DFT results

Calculations on HCOOH adsorbed on Rh(211) precovered with 1.7 acac per nm² (1.78 nm² cell, acac: acetylacetonate) with rev-vdW-DF2 yield a shortest bond from adsorbate O to surface Rh of 2.13 Å, a longest O-C bond length within the adsorbate of 1.31 Å, a C-H bond length within the adsorbate of 1.10 Å and a O-H bond length within the adsorbate of 1.02 Å.